Computed values

With MACE-MPA-0 (machine-learned potential), we obtain for InS (indium monosulfide) (Pnnm) (+3% shear, axes [100] and [001]) (remark: doubtful: it relaxed to a cell whose proportions differ from the given one's by over 8%) an energy relative to the unstrained cell of 0.847 meV/atom and a shear stress of 0.364 GPa.
With DFT-PBE, we obtain for Ca2SnTeO6 (C2/m) (+1.5% biaxial strain in the (001) plane) an energy relative to the unstrained cell of 3.555 meV/atom and a mean in-plane stress, positive in tension of 2.950 GPa.
With MACE-MPA-0 (machine-learned potential), we obtain for ordered Zr0.25Hf0.75O2 (Cmmm) (+5.4% shear, axes [001] and [100]) an energy relative to the unstrained cell of 12.33 meV/atom and a shear stress of 5.666 GPa.
Calculations on La3LuO6 (Pm) (+3.6% shear, axes [001] and [010]) with PET-OMat-S (machine-learned potential) yield an energy relative to the unstrained cell of 2.827 meV/atom and a shear stress of 1.567 GPa.
With PET-OMAD-S (machine-learned potential), we obtain for K2NiF4-type strontium orthostannate (I4/mmm) (under biaxial strain of +1.6% in the (110) plane, other dimensions fixed) an energy relative to the unstrained cell of 6.447 meV/atom and a mean in-plane stress, positive in tension of 4.212 GPa.
Calculations on ordered ZnS0.5Se0.5 (P3m1) (uniaxial strain ε = +1% along [0001]) with Stillinger-Weber (force field) yield an energy relative to the unstrained cell of 0.618 meV/atom and a uniaxial stress, positive in tension of 0.912 GPa.
Calculations on ordered Cd0.5Hg0.5S (Cm) (uniaxial strain ε = +0.5% along [100]) with DFT-PBEsol yield an energy relative to the unstrained cell of 0.076 meV/atom and a uniaxial stress, positive in tension of 0.240 GPa.
With MACE-MPA-0 (machine-learned potential), we obtain for FeNi6Pt (Fm-3m) (biaxially strained by +1% in the (111) plane) an energy relative to the unstrained cell of 3.049 meV/atom and a mean in-plane stress, positive in tension of 4.041 GPa.
Calculations on wurtzite SiGe (P63mc) (+1% biaxial strain in the (0001) plane) with Tersoff (force field) yield an energy relative to the unstrained cell of 2.622 meV/atom and a mean in-plane stress, positive in tension of 1.947 GPa.
Calculations on EuYRu4Al6 (P6/mmm) (+1.5% shear strain between [1-100] and [0001]) with PET-OMat-S (machine-learned potential) yield an energy relative to the unstrained cell of 0.771 meV/atom and a shear stress of 0.941 GPa.
Calculations on ZrO2 (zirconia) (P4_2/nmc) (+4.5% shear, axes [001] and [100]) with DFT-PBE yield an energy relative to the unstrained cell of 0.840 meV/atom and a shear stress of 0.489 GPa.
Calculations on Mg2O3Zn (P-6m2) (uniaxial strain ε = +1.2% along [1-100]) with rigid-ion Morse (force field) yield an energy relative to the unstrained cell of 0.284 meV/atom and a uniaxial stress, positive in tension of 0.710 GPa.
With DFT-PBEsol, we obtain for AgBi2BrS3 (P2_1/m) (+2.4% strain along the [100] axis, no transverse cell relaxation) an energy relative to the unstrained cell of 2.536 meV/atom and a uniaxial stress, positive in tension of 1.596 GPa.
With CHGNet 0.3.0 (machine-learned potential), we obtain for Pt4GeSi3 (Pm) (+1.6% uniaxial strain along [010]) an energy relative to the unstrained cell of 0.466 meV/atom and a uniaxial stress, positive in tension of 0.720 GPa.
Calculations on AuC2N2Rb (R-3) (biaxially strained by +0.8% in the (0001) plane) with DFT-PBE yield an energy relative to the unstrained cell of 0.001 meV/atom and a mean in-plane stress, positive in tension of 0.063 GPa.
With SevenNet-0 (machine-learned potential), we obtain for In2GaAlO6 (Cm) (+3% biaxial strain in the (001) plane, other dimensions held) an energy relative to the unstrained cell of 18.31 meV/atom and a mean in-plane stress, positive in tension of 7.693 GPa.
With DFT-PBEsol, we obtain for an ultrathin sheet of MoSSe (uniaxial ΔL/L0 = +1% along the in-plane direction orthogonal to a shortest lattice vector) an energy relative to the unstrained cell of 1.001 meV/atom and a uniaxial stress, positive in tension of 1.196 N/m.
Calculations on rock-salt lead selenide (under biaxial strain of +2% in the (001) plane, other dimensions fixed) with DFT-PBEsol yield an energy relative to the unstrained cell of 10.01 meV/atom and a mean in-plane stress, positive in tension of 2.610 GPa.
With MACE-MPA-0 (machine-learned potential), we obtain for Li3PS4 (lithium thiophosphate) (I-42m) (biaxially strained by +1.5% in the (110) plane) an energy relative to the unstrained cell of 1.268 meV/atom and a mean in-plane stress, positive in tension of 0.678 GPa.
With DFT-PBE, we obtain for ISe8V2 (I422) (uniaxial strain ε = -1.5% along [110]) an energy relative to the unstrained cell of 0.337 meV/atom and a uniaxial stress, positive in tension of -0.323 GPa.
With DFT-r2SCAN, we obtain for wurtzite gallium antimonide (biaxially strained by +1% in the (10-10) plane) an energy relative to the unstrained cell of 2.052 meV/atom and a mean in-plane stress, positive in tension of 1.169 GPa.
Calculations on Ni7PtSi8 (Cm) (uniaxial strain ε = +3% along [010]) with DFT-PBE (remark: doubtful) yield an energy relative to the unstrained cell of 3.677 meV/atom.
With PBE+D3(BJ), we obtain for MgGeN2 (magnesium germanium nitride) (P3m1) (biaxially strained by -1% in the (0001) plane) an energy relative to the unstrained cell of 2.588 meV/atom and a mean in-plane stress, positive in tension of -3.305 GPa.
Calculations on SSe5Sn2Ti (P3m1) (+3% strain along the [11-20] axis, no transverse cell relaxation) with r2SCAN+D3(BJ) yield an energy relative to the unstrained cell of 7.398 meV/atom and a uniaxial stress, positive in tension of 3.253 GPa.
Calculations on As2Ga2ScTa (F222) (biaxially strained by +1.5% in the (100) plane) with SevenNet-l3i5 (machine-learned potential) yield an energy relative to the unstrained cell of 3.785 meV/atom and a mean in-plane stress, positive in tension of 2.238 GPa.
Calculations on Li3NbS4 (P-43m) (+2.25% biaxial strain in the (001) plane, other dimensions held) with DFT-PBEsol yield an energy relative to the unstrained cell of 2.181 meV/atom and a mean in-plane stress, positive in tension of 0.674 GPa.
Calculations on Hf2N6VZr3 (C2) (+3% strain along the [010] axis, no transverse cell relaxation) with MACE-MPA-0 (machine-learned potential) yield an energy relative to the unstrained cell of 11.99 meV/atom and a uniaxial stress, positive in tension of 10.66 GPa.
With PET-OMAD-S (machine-learned potential), we obtain for AgLa2Sb4Zn (P-4m2) (biaxially strained by -3% in the (001) plane) an energy relative to the unstrained cell of 14.98 meV/atom and a mean in-plane stress, positive in tension of -3.226 GPa.
With rigid-ion Morse (force field), we obtain for Ba3O9Ti2Zr (P4mm) (+2.4% strain along the [100] axis, no transverse cell relaxation) (remark: doubtful) an energy relative to the unstrained cell of 6.325 meV/atom and a uniaxial stress, positive in tension of 5.955 GPa.
Calculations on Sn4Ge2HfSiO16 (Fmmm) (+2.4% shear strain between [001] and [010]) with PET-OMat-S+D3(BJ) (machine-learned potential) yield an energy relative to the unstrained cell of 1.007 meV/atom and a shear stress of 1.201 GPa.
With DFT-PBE, we obtain for BrCl2Rb3 (P-6m2) (+2.4% strain along the [0001] axis, no transverse cell relaxation) an energy relative to the unstrained cell of 1.803 meV/atom and a uniaxial stress, positive in tension of 0.682 GPa.
Calculations on GeN4Si2 (Pm) (biaxially strained by -1.2% in the (100) plane) with DFT-PBE (remark: doubtful) yield an energy relative to the unstrained cell of 4.334 meV/atom.